MgCuZn3 (R-3m); r2SCAN; formation energy -0.1 eV per atom
Ca2MoO4 (Pbca), u: 2.7, j: 0.26, bands: r2scan, kelvin: 600; r²SCAN+DMFT on the frontier bands at 600 K with U = 2.7 eV and J = 0.26 eV; instantaneous local moment along one axis by DMFT on the frontier bands 1.94 μB
ScHfFe6 (P-6m2), double counting: fixed, bands: r2scan, kelvin: 600; r²SCAN+DMFT at 600 K with a fixed double counting, paramagnetic; paramagnet's gap by DMFT 0.0 eV; paramagnet's largest lasting local moment along one axis by DMFT 1.36 μB; largest instantaneous local moment along one axis by DMFT 2.15 μB
Ca3NbO6 (R-3); r2SCAN (remark: the magnetic order is undecided); largest atomic moment 0.18 μB; magnetisation 0.08 T; size of the spin polarisation at Fermi level 100 %; lead of parallel spins over the best other order 3 meV per magnetic atom
ScZrPt6 (R-3m); the RPA on formation and cohesion (on r²SCAN's orbitals); cohesive energy by the RPA 6.54 eV per atom
MgB2O4 (Fdd2); r2SCAN; density 3.53 g/cm³; cohesive energy 6.16 eV/atom
GeVO4 (Cmmm); r²SCAN+U; formation energy -2.2 eV per atom
MnFeF5 (C2/c); HSE06; formation energy -2.8 eV per atom
Be4SiC3 (R-3m); r2SCAN; density 2.95 g/cm³; energy above competing phases 249 meV/atom; cohesive energy 5.38 eV/atom
TiGeNbTe4 (Pm); r²SCAN+rVV10; density 6.61 g/cm³; energy above competing phases 92 meV/atom; cohesive energy 4.22 eV/atom; states at Fermi level 0.30 per eV per atom
Co2Be (I4/mmm); r2SCAN; shear modulus 94 GPa; Young's modulus 243 GPa
SrRu2S5 (P21); r2SCAN; formation energy -0.9 eV per atom
Bi2MnSnS6 (P21); r²SCAN+rVV10; volume 23 Å³ per atom
CuIn3Si2 (Cmcm); r2SCAN; volume 22 Å³ per atom
Hf2Mo2N (Pmmm); r2SCAN; formation energy -0.8 eV per atom
KFe3O5 (R3); r²SCAN+U; formation energy -1.6 eV per atom
Ti11Co2NiC11 (P4/mmm), j: 0.75, double counting: fixed, bands: pbesol, kelvin: 600; PBEsol+DMFT at 600 K with J = 0.75 eV and a fixed double counting, paramagnetic; paramagnet's gap by DMFT 0.0 eV; mass enhancement by DMFT 2.20; electronic heat capacity coefficient γ by DMFT, per formula unit 85.7 mJ/(mol K²); paramagnet's largest lasting local moment along one axis by DMFT 0.91 μB; largest instantaneous local moment along one axis by DMFT 1.57 μB
FeCoPt2 (P4/mmm); r2SCAN; shear modulus 93 GPa; Young's modulus 246 GPa
FeGaAlRhO6 (R3); r²SCAN+U; bulk modulus 230 GPa
Co3O2(TeO3) (P-1); r²SCAN+U+rVV10; volume 12 Å³ per atom
TlInSiF6 (Fmm2); r²SCAN+rVV10; formation energy -2.8 eV per atom
CoNi5Si3 (Amm2); r2SCAN; volume 11 Å³ per atom
TiSn3Sb5 (Cmmm); r²SCAN+rVV10; density 7.07 g/cm³; energy above competing phases 62 meV/atom; cohesive energy 3.35 eV/atom; states at Fermi level 0.37 per eV per atom
CoPd5CuGaS2 (I-4m2); r2SCAN; volume 15 Å³ per atom